Li2Ga2S3O (Pc); PBEsol; mean distance from O to its 4 nearest neighbours 1.930 Å; mean distance from S to its 4 nearest neighbours 2.362 Å
Mg2CdZnSO3 (No. 6); PBEsol; mean distance from O to its 4 nearest neighbours 2.068 Å; mean distance from S to its 4 nearest neighbours 2.354 Å